Simulation summary

According to PBEsol, zirconia (space group No. 137) (under an applied pressure of 15 GPa) has a Hill shear modulus of 111.0 GPa, an aggregate Young's modulus Y (VRH) of 292.3 GPa, a C11 of 458.9 GPa, a C12 of 286.5 GPa and a C13 of 118.6 GPa. Experiment gives ZrO2 (monoclinic, P21/c) at ambient pressure a shear modulus of 96.5 GPa. Experiment gives ZrO2 (tetragonal, P42/nmc) at ambient pressure a Young's modulus of 210 GPa (ceramic, Y2O3-stabilised (Y-TZP)).

According to HSE06, SrMgSSe (space group R3m) has a calculated E_g of 3.4 eV.

According to r2SCAN, lead(IV) sulfide (space group No. 58) has a highest Gamma-point phonon wavenumber of the calculated cell of 491.7 cm-1.

According to r2SCAN+rVV10, Ge1 Sc2 Te4 (space group No. 160) has an electronic density of states near the Fermi level (within about 0.2 eV) of 0.192 states/eV per atom.